compound & system & functional & remark & Bader atomic charge of Sc [e] & total Bader charge on the ligands [e] & Sc atom outward displacement [angstrom] & length of the shortest bond between Sc and a surface atom [angstrom] & Nb(Sc–surface), remaining \\
\hline
5-fold site on the ScF3(100) surface & top Sc atom (originally bonded to 5 F) carrying 1 CF3COO (the surface has 1 F fewer), 1.62 nm² surface cell & r²SCAN+rVV10 & includes a rearrangement of the surface & 2.28 & -0.73 & 0.06 & 2.00 & 5 \\